First-principles data

V8Cr2Mn (C2/m) / r²SCAN / average Bader charge of V 0.27 e / average Bader charge of Cr -0.51 e / average Bader charge of Mn -1.16 e
Ca3Mg2Zn (Cmcm) / r²SCAN / mean Bader atomic volume of calcium 21.6 Å3 / mean Bader atomic volume of magnesium 29.6 Å3 / mean Bader atomic volume of zinc 53.4 Å3
YScPd4Zn2 (R-3m) / r²SCAN / abs. cross section per particle volume (small sphere in water, 400–700 nm) 27 μm²/μm³ / abs. cross section per particle volume (small sphere in water, 700–1350 nm) 5.1 μm²/μm³
Na2FeAtO6 (P21/c) / r2SCAN+U / formation energy -1.17 eV/atom
Rb2Tl3GaBr6 (C2/m) / r2SCAN+rVV10 / mean Bader atomic volume of rubidium 28.4 Å3 / mean Bader atomic volume of thallium 33.6 Å3 / mean Bader atomic volume of gallium 26.3 Å3 / mean Bader atomic volume of bromine 41.8 Å3
KSr3Cu4Cl12 (R32) / r2SCAN+U+rVV10 / Sr quadrupolar coupling constant CQ (absolute value) 15.1 MHz / highest ν_NQR(Sr) 2.33 MHz
RhPd5In2 (Pbam) / r²SCAN / Vzz(Rh) 1.70 ×10²¹ V/m² / (Vxx − Vyy)/Vzz at the Rh site 0.79 / Vzz(In) 1.08 ×10²¹ V/m² / (Vxx − Vyy)/Vzz at the In site 0.41 / In quadrupolar coupling constant CQ (absolute value) 20.2 MHz / highest ν_NQR(In) 3.33 MHz
Mg4MnS5 (C2/m) / r²SCAN / number of electrons in occupied 3d states per Mn atom 5.3 / VBM-referenced center of mass of the occupied Mn 3d partial DOS -2.52 eV / number of electrons in occupied 3p states per S atom 5.4 / VBM-referenced center of mass of the occupied S 3p partial DOS -2.77 eV